DFT results

VN in P-6m2, dissolved In, rich limits set by the pure elements or spontaneous vacancies, ignoring other compounds
functional: DFT (r2SCAN)
remark: not checked against measurements; a structure wasn't relaxed in its final electronic state
V-rich equilibrium activation enthalpy of interstitial diffusion, with its most stable site as the zero of energy: 10.83 eV
N-rich equilibrium activation enthalpy of interstitial diffusion, with its most stable site as the zero of energy: 13.54 eV